rev-vdW-DF2 predicts that a single Re atom adsorbed on clean AlN(10-10) (unreacted on the surface) (remark: the same calculation in r2SCAN+rVV10 missed its lab check) has a binding energy relative to the free atom (positive = bound) of 2.89 eV.
HSE06 ΔSCF gives a Si atom (bonded to 4 O at 1.60 to 1.61 Å; 5.2 Å into the amorphous SiO2 from the interface) in a stack of amorphous SiO2 layer on rutile SnO2(101) (remark: atoms' shifts narrowly missed their lab check; one small model of the interface; the frozen core made Si's shifts 12% too large in test molecules) a silicon 2p binding energy minus its average over the interior of the amorphous SiO2 layer of -0.10 eV.
r2SCAN gives an O atom (bonded to 1 In and 3 Ga; 3.25 Å from the defect) at an O vacancy with one H 3.5 Å away (charge -1; as H on metal; the missing O was bonded to 1 In and 2 Ga; the metals nearest to the vacant site are In at 1.5 Å, Ga at 1.7 Å, In at 2.6 Å, Ga at 2.9 Å and Ga at 3.2 Å) in amorphous In-Ga-Zn oxide (In:Ga:Zn = 1:2:1) (remark: such values missed their lab check; a learned potential made the glass; metals trap two of the electrons, and in HSE06 such forms are almost never as stable as charge +1) a ¹⁷O C_Q of 2.94 MHz and a quadrupolar asymmetry of 0.77.
r2SCAN with HSE06 band edges predicts that Ni_{Ba} in rhombohedral barium titanate (remark: this method missed its lab check on levels) has a zero-phonon line energy E_ZPL for capture of an electron by the defect with charge +1 of 2.21 eV, a relaxation energy E_rel (electron capture, initial charge +1) of 1.19 eV, a ⟨ħω⟩ (e⁻ capture, initial q = +1) of 67 meV, a lower limit on the Huang–Rhys factor for electron capture by a center of charge +1 of 17.7, a classical barrier for electron capture by multiphonon emission at a center of charge +1 of 0.22 eV and a luminescence band width at 300 K for capture of an electron by the defect with charge +1 of 0.72 eV.
HSE06 predicts that In_{Ga}-F_{N} in wurtzite gallium nitride in P63mc (spin-1/2 center with charge +1, near-Cs symmetry) (remark: this charge is never the stable one) has a total spin population on the F atoms of 0.14 electrons, a total spin population on the Ga atoms of 0.16 electrons, a total spin population on the In atoms of 0.32 electrons and a total spin population on the N atoms of 0.38 electrons.
HSE06 gives Li_{B} in zinc-blende boron nitride a zero-phonon line energy E_ZPL for capture of an electron by the defect with charge -1 of 4.08 eV, a relaxation energy E_rel (electron capture, initial charge -1) of 0.51 eV, a ⟨ħω⟩ (e⁻ capture, initial q = -1) of 137 meV, a lower limit on the Huang–Rhys factor for electron capture by a center of charge -1 of 3.7, a classical barrier for electron capture by multiphonon emission at a center of charge -1 of 6.32 eV and a PL peak position for radiative electron capture by the -1 charge state of 3.58 eV.
r2SCAN+rVV10 on rev-vdW-DF2 geometries gives an ordered monolayer of the thiol C18H38S (R-SH → RS* + ½ H2, R = octadecyl) on clean (110) facet of RuAl (surface density 3.19 molecules per nm², 2 in each cell) (remark: this kind of calculation missed its lab check; r2SCAN+rVV10's magnetism here may be an artefact; such changes were mostly too negative) a WF shift vs. uncoated substrate of -1.06 eV.
r2SCAN molecular dynamics gives the recoil ejection of SiF2 from the surface of rearranged amorphous SiO2 with OH, then modified by adding 2.8 HF per nm² (surface-normal impulse toward the vacuum on all of SiF2, linked to the slab by 2 Si–O bonds, its Si located 3.09 Å below the uppermost atom, 1.45 nm² cell at 0 K) (remark: not checked against measurements; a learned potential made the glass; the threshold for a recoil of one of its atoms alone could be quite different) a threshold recoil energy for ejection of Si as SiF2O of 20.2 eV.
HSEsol gives V_{O}-Zn_{Sn} in rutile tin dioxide (lowest-energy configuration for each charge state) (remark: not checked against measurements) a defect relaxation volume in charge state +2 at EF = E_VBM of 1.8 Å3, a trace of the relaxation volume tensor for q = +2, EF at the CBM of 18.9 Å3, a dΔE_f/dε for (001) in-plane biaxial strain (positive in tension), q = +2, εF = 0 at the VBM of 55 meV/%, a strain derivative of the defect formation energy for uniaxial stress along [100] (tensile strain positive), charge state +2, EF at the VBM, minimum over defect orientations of -21 meV/% and an upper limit over orientations of the formation energy vs. tensile strain slope, uniaxial stress along [100], charge +2, Fermi energy at the valence band edge of 43 meV/%.
PBEsol gives P diffusion along the Σ3 (112)[1-10] symmetric tilt grain boundary in fcc Ir (remark: the same calculation in r2SCAN missed its lab check) a diffusion barrier of the P_IrV_Ir pair along [1-10] of 1.14 eV, a diffusion barrier of the P_IrV_Ir pair along [11-1] of 1.53 eV, a diffusion barrier of the P interstitial or interstitialcy along [1-10] of 1.22 eV and a diffusion barrier of the P interstitial or interstitialcy along [11-1] of 3.60 eV.
G0W0@ωB97X-D3(BJ)//ωB97X-D3(BJ) predicts that gaseous MoF5(NHtBu) (name: (tert-butylamido)pentafluoromolybdenum) (remark: not checked against measurements) has an IE of occupied level 13, numbered from the top with degenerate levels merged of 15.3 eV, an IE of occupied level 14, numbered from the top with degenerate levels merged of 15.5 eV, an IE of occupied level 15, numbered from the top with degenerate levels merged of 16.1 eV, an IE of occupied level 16, numbered from the top with degenerate levels merged of 16.1 eV, an IE of occupied level 17, numbered from the top with degenerate levels merged of 16.7 eV and an IE of occupied level 18, numbered from the top with degenerate levels merged of 17.3 eV.
RPBE//r2SCAN+rVV10 predicts that the etch reaction 1/2 Al2O3(s) + 3 HCl(g) + PEt3(g) → AlCl3(PEt3)(g) + 1.5 H2O(g) of bulk Al2O3 in R-3c (remark: only r2SCAN+rVV10 has a lab check's verdict) has an overall reaction energy per removed atom of -0.79 eV.
RPBE//rev-vdW-DF2 predicts that the surface reaction SiBrI* → SiI* + Br* over ZrSi2(021), Si-terminated, axes c < a < b has an Ea from the adsorbed reactant of 0.31 eV.
RPBE at r2SCAN's lattice gives N on O's site in Si2N2O in Cmc21 (charge 0, Cs symmetry, atom: the defect's N, with 2 Si as neighbours) a largest wavenumber from the one-atom partial Hessian (rest of the lattice frozen) of 996 cm-1.
G0W0@ωB97X-D3(BJ)//ωB97X-D3(BJ) gives gaseous La(NHMe)3 (name: tris(methylamido)lanthanum) (remark: not checked against measurements) an IE of occupied level 13, numbered from the top with degenerate levels merged of 26.4 eV.
r2SCAN predicts that S_{O}-Be_{Ga} in beta-gallium oxide (charge state +1, Ga site with 4 O neighbours at 1.84–1.87 Å and O site with 3 Ga neighbours at 1.84–1.94 Å) (remark: such values missed their lab check) has an initial-state ΔBE(O 1s) vs. defect-free crystal (single atom at r = 2.0 Å from defect center) of -0.09 eV, an O 1s binding energy shift from the defect-free crystal in the initial-state approximation, for one atom 2.1 Å from the defect centre (lower value of 2 site types at this distance) of -0.29 eV, an initial-state ΔEB(O 1s) w.r.t. perfect crystal (one atom at r = 2.1 Å from defect center, higher-valued of 2 site types at this r) of -0.21 eV, an initial-state ΔBE(O 1s) vs. defect-free crystal (single atom at r = 2.2 Å from defect center) of 2.29 eV, an initial-state ΔBE(O 1s) vs. defect-free crystal (single atom at r = 3.1 Å from defect center) of 0.23 eV and an initial-state ΔBE(O 1s) vs. defect-free crystal (single atom at r = 3.3 Å from defect center) of 0.17 eV.
r2SCAN with semicore states gives an O atom (bonded to 2 In and 1 Zn at 1.97 to 2.12 Å) in a-InZnO (In:Zn = 1:2) (pristine, quenched model 7) (remark: such values missed their lab check; a learned potential made the glass) a ¹⁷O C_Q of 4.65 MHz.
r2SCAN+rVV10 predicts that HfO2 + 6.25 at.% La + 6.25 at.% Ta (cation basis), orthorhombic Pbca, antipolar (lattice-matched to the polar phase's (001) plane under 0% biaxial strain, own minimum-energy orientation, cation disorder from a single Hf28La2Ta2O64 SQS) has an average effective coordination number of La of 6.9, a mean interatomic distance from La to its bonded neighbors of 2.369 Å, an average effective coordination number of Hf of 6.8, a mean interatomic distance from Hf to its bonded neighbors of 2.136 Å, an average effective coordination number of Ta of 6.8 and a mean interatomic distance from Ta to its bonded neighbors of 2.053 Å.
r2SCAN ΔSCF on HSE06 geometries predicts that a Si atom (bonded to 1 H at 1.83 Å and 4 C at 1.89 to 1.94 Å; bonded to the added H; 3.8 Å into the 4H-SiC from the interface) at interstitial H (charge -1; 3.7 Å into the 4H-SiC from the interface) in a stack of SiO2/4H-SiC(11-20) structure after nitridation (remark: atoms' shifts narrowly missed their lab check; one small model of the interface; the frozen core made Si's shifts 12% too large in test molecules) has a Si 2p core-level shift relative to the same atom in the defect-free structure of -0.59 eV.
B2GP-PLYP-D3(BJ)//ωB97X-D3(BJ) gives dissociative ionization of gaseous Cr(OAc)3 by electron impact to give Cr(OAc)2, rearranged OAc⁺ and 2 outgoing electrons (remark: not checked against measurements) a 0 K thermochemical threshold energy of 11.07 eV.
rev-vdW-DF2 gives gaseous Ti2(dmae)4(C2H4O2)2 (C2H4O2 has SMILES [O-]CC[O-]) (from the P-1 crystal, 1 f.u. per primitive cell) a net dipole moment of 0.89 D, a lowest harmonic vibrational frequency of 20 cm-1, a mean r(Ti–O) of 1.938 Å, a mean r(Ti–N) of 2.454 Å and an average bridged Ti–Ti distance of 3.320 Å.
r2SCAN+rVV10 predicts that the band of the symmetric N-H stretch of NH2 bonded to Si (one mode per cell) at the reacting site after the step Ru(dmbd)(CO)3 → Ru(dmbd)(CO)2* + CO (dmbd = 2,3-dimethylbutadiene) on (0001) face of beta-Si3N4 carrying 6.0 NH2 sites and 6.0 NH sites per nm² (in-plane cell area of 1.5 nm²) (remark: the product may have lower forms) has an average interatomic distance in the bonds that stretch of 1.014 Å and a k∥ (Cartesian, interatomic, along the bond) of 41.1 eV/Å².
DD-r2SCAN gives N_{O}-N_{O} in baddeleyite-type hafnium oxide (on O bonded to 3 Hf at 2.08 Å on average and O bonded to 3 Hf at 2.08 Å on average, magnetization 1 μB per cell at charge +3 and 2 μB per cell at charge +2, not the lowest-energy form at charge +2) (remark: it has rearranged away from the named sites) a (+2/+3) charge transition level above the VBM of 2.69 eV and a (+2/+3) charge transition level below the CBM of 3.89 eV.
r2SCAN ΔSCF on r2SCAN+rVV10 geometries predicts that an F atom (bonded to Mo, and to La of the surface) of intact adsorbed MoF6 on bare hexagonal La2O3(0001) surface (areal coverage of 0.83 per square nanometer) (remark: not checked against measurements; partly dissociated, with a bond stretched by over 18%; at best metastable, as a reacted form is lower; a bond of the surface opens; a little less sure, as it converged slowly) has a F 1s binding energy shift relative to F bonded to Mo in gas-phase MoF6 of -3.93 eV and a core-hole screening part of the F 1s CLS relative to F bonded to Mo in an isolated MoF6 molecule of -1.18 eV.